First-principles data

transition-state theory on r2SCAN+rVV10 run on amorphous HfO2 with 6.7 OH per nm², trimethylgallium adsorbed on a full inhibitor layer of butanethiol (bound by BuSH + OH* → C4H9S* + H2O; 3.3 per nm²), 1.19 nm² cell (remark: not checked against measurements; one patch of a glass that a learned potential made; with estimated vibrations) finished: Arrhenius activation energy of molecular desorption at 250 °C = 0.95 eV, lg(A/s⁻¹) for desorption of the undissociated molecule, T = 250 °C = 19.9, base-10 logarithm of the rate constant for desorption of the intact molecule in s⁻¹ at 150 °C = 8.6, base-10 logarithm of the rate constant for desorption of the intact molecule in s⁻¹ at 250 °C = 10.8, base-10 logarithm of the rate constant for desorption of the intact molecule in s⁻¹ at 350 °C = 12.2
transition-state theory on optB88-vdW//r2SCAN+rVV10 run on bare Ru(0001), bis(cyclopentadienyl)dimethylhafnium adsorbed on a full inhibitor layer of acetylacetone (enol) (bound by Hacac → C5H7O2* + ½ H2; 2.5 per nm²), 1.57 nm² cell (remark: not checked against measurements; with estimated vibrations) finished: Arrhenius activation energy of molecular desorption at 250 °C = 0.99 eV, base-10 logarithm of the rate constant for desorption of the intact molecule in s⁻¹ at 150 °C = 6.0, base-10 logarithm of the rate constant for desorption of the intact molecule in s⁻¹ at 250 °C = 8.3, base-10 logarithm of the rate constant for desorption of the intact molecule in s⁻¹ at 350 °C = 9.8
transition-state theory on rev-vdW-DF2//r2SCAN+rVV10 run on methylated a-SiO2 representing SiOCH, with surface densities of 2.8 nm⁻² for Si-CH3 and 1.4 nm⁻² for OH, bis(acetylacetonato)dicarbonylruthenium adsorbed on a full inhibitor layer of acetic acid (bound by AcOH + OH* → C2H3O2* + H2O; 0.7 per nm²), simulation cell cross-section 1.45 nm² (remark: not checked against measurements; crowded by its periodic images; one patch of a glass that a learned potential made; the slab may have a lower form; with estimated vibrations) finished: Arrhenius activation energy of molecular desorption at 250 °C = 0.77 eV, base-10 logarithm of the rate constant for desorption of the intact molecule in s⁻¹ at 150 °C = 9.5, base-10 logarithm of the rate constant for desorption of the intact molecule in s⁻¹ at 250 °C = 11.3, base-10 logarithm of the rate constant for desorption of the intact molecule in s⁻¹ at 350 °C = 12.5